Simulation summary

With LAK on r2SCAN geometries, we obtain for a Zn atom (with a share of the trapped electrons; neighbours O at 1.93, 1.95 and 2.01 Å; nearest metal Zn at 2.62 Å; 4.1 Å from the defect) at interstitial H (charge -1; as a hydroxyl; nearest metals Zn at 2.5 Å, Ga at 2.6 Å, Zn at 2.6 Å, Ga at 2.8 Å and In at 2.8 Å) in a-InGaZnO4 (cooling rate 270 K/ps) (remark: such values missed their lab check; a learned potential made the glass; it may ionize in a larger cell; metals trap two of the electrons, and in HSE06 such forms are almost never as stable as charge +1) a ⁶⁷Zn C_Q of 20.4 MHz and an asymmetry parameter of the nuclear quadrupole interaction of 0.26.